Computed values

compound  symmetry  theory  result  experimental value
orthorhombic SnCr<sub>2</sub>PoO<sub>8</sub>  Cmmm  HSE  calculated least direct gap 0.27 eV  -
rhombohedral Cm<sub>6</sub>ReO<sub>12</sub>  R-3  HSE  calculated least direct gap 1.88 eV  -
orthorhombic Al<sub>4</sub>GeS<sub>7</sub>  Pmn2<sub>1</sub>  HSE  calculated least direct gap 3.68 eV; calculated band gap with spin-orbit coupling 3.64 eV  -
C8H12Li2N2O13  P21/m  HSE  calculated least direct gap 4.12 eV; calculated band gap with spin-orbit coupling 4.08 eV  -
rhombohedral PbLiF<sub>3</sub>  R3c  r²SCAN  calculated least direct gap 4.85 eV; calculated band gap with spin-orbit coupling 4.47 eV  -
triclinic C<sub>8</sub>H<sub>4</sub>FN<sub>3</sub>O<sub>3</sub>  P-1  HSE  calculated least direct gap 3.20 eV; calculated band gap with spin-orbit coupling 3.09 eV  -
monoclinic ThAg<sub>2</sub>Rb<sub>2</sub>Se<sub>4</sub>  C2/m  HSE  calculated least direct gap 1.91 eV; calculated band gap with spin-orbit coupling 1.89 eV; calculated least direct gap with spin-orbit coupling 1.89 eV  -
tetragonal CmAsO<sub>4</sub>  I4<sub>1</sub>/a  r²SCAN  calculated least direct gap 4.16 eV  -
Ba2ZnCoO2Te2  P3m1  r2SCAN+rVV10  calculated least direct gap 1.08 eV; calculated band gap with spin-orbit coupling 1.04 eV  -
monoclinic ZnBa<sub>2</sub>Cl<sub>6</sub>  P2<sub>1</sub>/c  HSE  calculated least direct gap 6.07 eV; calculated band gap with spin-orbit coupling 6.06 eV  -
cubic FeLaBa<sub>2</sub>O<sub>6</sub>  Fm-3m  HSE  calculated least direct gap 2.66 eV  -
triclinic PdNiF<sub>5</sub>  P-1  HSE  calculated least direct gap 2.89 eV  -
trigonal AlBiTeO<sub>6</sub>  P312  HSE  calculated least direct gap 4.01 eV; calculated band gap with spin-orbit coupling 3.19 eV; calculated least direct gap with spin-orbit coupling 3.23 eV  -
monoclinic diindium triselenide (In<sub>2</sub>Se<sub>3</sub>)  C2/m  HSE  calculated least direct gap 1.01 eV; calculated band gap with spin-orbit coupling 0.91 eV  In2Se3 (phase not stated): smallest direct gap 1.42 eV (direct), band gap 1.3 eV (indirect, bulk)
monoclinic HgBi<sub>4</sub>SeS<sub>6</sub>  C2/m  HSE  calculated least direct gap 1.50 eV; calculated band gap with spin-orbit coupling 0.76 eV; calculated least direct gap with spin-orbit coupling 0.76 eV  -
triclinic NbMnO<sub>3</sub>  P-1  HSE  calculated least direct gap 1.84 eV  -